Simulation summary

Compound & Symmetry & Functional & Result \\
\hline
ScHf4AlN2 & P-6m2 & PBEsol & N(E_F) 0.584 states/eV per atom \\
Sc2GaAlO6 & P-6m2 & PBE & reciprocal of the direction-averaged inverse hole effective mass 1.162 m₀ \\